PBEsol gives Ba3PdAs4 (Immm) a cell volume per atom of 29.4 Å3/atom.
r²SCAN-L gives cubic CaAu<sub>2</sub>In (Fm-3m) a heat of formation of -0.61 eV per atom.
PBEsol predicts that monoclinic Sr<sub>2</sub>MnZnO<sub>2</sub>Te<sub>2</sub> (Cm) has a heat of formation of -1.58 eV per atom.
HSE06 predicts that MgAg2SiSe4 (I-42m) (-1.5% uniaxial strain along [001]) has a cell volume per atom of 25.3 Å3/atom.
PBEsol+D3 predicts that trigonal Cd<sub>2</sub>B (P-3m1) has an average DOS within approximately ±0.2 eV of the Fermi level of 0.318 states/eV per atom.
PET-OMAD-S (machine-learned potential) predicts that monoclinic Al<sub>3</sub>GaSnSb<sub>2</sub>Te (Cm) has a heat of formation of -0.10 eV per atom.
r2SCAN predicts that trigonal Sn<sub>3</sub>Ge<sub>2</sub>Si (P3m1) (remark: without LO-TO splitting) has a highest phonon wavenumber at q = 0 (without LO–TO splitting) of 339 1/cm.
r2SCAN gives monoclinic Mg<sub>2</sub>Cd<sub>2</sub>TeS<sub>3</sub> (Cm) a mean S–neighbor distance (4 nearest neighbors) of 2.523 angstrom and a mean Te–neighbor distance (4 nearest neighbors) of 2.762 angstrom.
r²SCAN+rVV10 gives rhombohedral SnSb<sub>2</sub>Te<sub>4</sub> (R-3m) ([1-100] axis strained uniaxially by -1%) a calculated direct gap E<sub>g</sub>,dir of 0.394 eV.
r²SCAN+D4 gives trigonal MgHgZnSe<sub>3</sub> (P3m1) ((11-20) biaxial strain, ε = -2%) a calculated direct gap E<sub>g</sub>,dir of 0.732 eV.
PET-OMat-S (machine-learned potential) gives BaSrC4 (P-1) a bulk elastic modulus of 40 GPa.
TASK gives tetragonal Zn<sub>5</sub>S<sub>2</sub>Te<sub>3</sub> (I-4m2) a directionally averaged hole effective mass (harmonic mean) of 0.356 m₀.
PBEsol predicts that tetragonal V<sub>2</sub>Ir<sub>3</sub>Ga (P4/mmm) has an average DOS within approximately ±0.2 eV of the Fermi level of 0.796 states/eV per atom, a G<sub>VRH</sub> of 127.8 GPa, an aggregate Young's modulus Y (VRH) of 332.6 GPa, a stiffness matrix element C11 of 519.0 GPa, a stiffness matrix element C12 of 125.8 GPa and a stiffness matrix element C13 of 207.9 GPa.
PET-OMAD-S (machine-learned potential) gives monoclinic Na<sub>3</sub>Ir<sub>3</sub>SeS<sub>5</sub> (Cm) a cell volume per atom of 17.9 Å3/atom.
r2SCAN predicts that Mg5STe4 (I-4m2) (remark: without LO-TO splitting) has a highest phonon wavenumber at q = 0 (without LO–TO splitting) of 316 1/cm.
MEAM (force field) predicts that L12 PtNi3 (Pm-3m) (+1% biaxial strain in the (110) plane) has a lowest Γ-point phonon frequency excluding acoustic modes (imaginary reported as negative) of 155.7 1/cm.